BaTiO (space group No. 129) | r²SCAN (remark: the magnetic order is undecided) | largest atomic magnetic moment: 0.65 μ_B | magnetisation μ0M: 0.31 T | absolute spin polarisation at the Fermi level: 21 %
NO₂ (space group No. 1) | HSE06 | calculated min. direct gap: 3.49 eV
HfAsTe (space group No. 71), start: HSE06 | G0W0@HSE06 with spin-orbit coupling | energy margin of the topological classification (G0W0): 1.90 eV | signed inversion gap at the G0W0 level (negative when bands are inverted): -1.90 eV | lasting inversion energy E_inv at the G_0W_0 level: -1.90 eV
Ti4Mn3Fe (space group Im-3m) | r²SCAN | largest atomic magnetic moment: 2.15 μ_B | magnetisation μ0M: 0.35 T | absolute spin polarisation at the Fermi level: 58 %
PrTb₂ScFe₈Si₄C₄ (space group No. 15) | r²SCAN | shear modulus: 75 GPa | elastic modulus (E): 192 GPa
TiTa₂AgZnSn₂Ge (space group No. 6) | r²SCAN | cell volume per atom: 19.2 Å³ per atom
La₃InO₆ (space group No. 146) | r²SCAN | E_f: -3.16 eV/atom
ZrMnP2S (space group C2/m) | r2SCAN+rVV10 | cell volume per atom: 15.9 Å³ per atom
LiBe2AlO4 (space group R-3m) | r2SCANh | calculated min. direct gap: 9.05 eV | density ρ: 3.25 g/cm³ | energy relative to competing phases: 36 meV per atom
MgTi3O6 (space group R3), no spin | r²SCAN | calculated Eg: 0.00 eV
Au₂GeMoO₆ (space group No. 143) | r²SCAN | density ρ: 8.65 g/cm³ | energy relative to competing phases: 121 meV per atom | cohesive energy: 4.62 eV/atom | Fermi-level density of states: 0.17 per eV per atom
BiB₄N₄ (space group No. 166) | vdW-DF3-opt2 | density ρ: 4.03 g/cm³ | energy relative to competing phases: 73 meV per atom | Fermi-level density of states: 0.05 per eV per atom
ordered PbZr₀.₅Ti₀.₅O₃ (space group No. 99) | r2SCAN+rVV10 | density ρ: 7.94 g/cm³ | cohesive energy: 6.10 eV/atom
Rb₃AsTeSeS₂ (space group No. 62) | HSE06 | calculated min. direct gap: 2.53 eV | density ρ: 3.26 g/cm³ | energy relative to competing phases: 28 meV per atom
Hf2Ag3B3 (space group Cmcm) | r²SCAN | magnetic moment: 0.00 μ_B/atom
ThBe2C2 (space group I4/mcm) | r²SCAN | E_f: -0.31 eV/atom
YSiB₂O₅N (space group No. 2) | r²SCAN | density ρ: 4.57 g/cm³ | cohesive energy: 6.65 eV/atom
InO (space group I4/mmm) | r2SCAN+rVV10 | cell volume per atom: 18.0 Å³ per atom
ThVB₄ (space group No. 65) | r²SCAN | E_f: -0.71 eV/atom
D022 VPd₃ (space group No. 139) | r²SCAN | E_f: -0.28 eV/atom
SrSc3As3 (space group P63/mmc) | r²SCAN | calculated Eg: 0.00 eV
TaNb₂O₅ (space group No. 223) | r²SCAN | cell volume per atom: 11.9 Å³ per atom
YCu₃O₆ (space group No. 15) | r²SCAN | E_f: -1.43 eV/atom
Ca₂TiSe₄ (space group No. 11) | the learned potential PET-MAD, at its own relaxed structure and not DFT's | V0 (MLIP-relaxed structure): 24.96 Å³ per atom | MLIP formation energy (MLIP-relaxed structures): -1.813 eV/atom | ML-potential decomposition energy (negative if stable, all structures relaxed with the same potential): 77 meV per atom